[r2SCAN] SrCu5As3 (space group Cmcm): permittivity at 633 nm (ε1) = 6.2, permittivity at 633 nm (ε2) = 10
[r2SCAN] BaAu2Si2 (space group Fddd): permittivity at 633 nm (ε1) = 1.7, permittivity at 633 nm (ε2) = 14
[r2SCAN] Li2RhIn (space group F-43m): permittivity at 633 nm (ε1) = -11, permittivity at 633 nm (ε2) = 12
[r2SCAN] Nb2RuSi2 (space group C2/m): permittivity at 633 nm (ε1) = 5.6, permittivity at 633 nm (ε2) = 28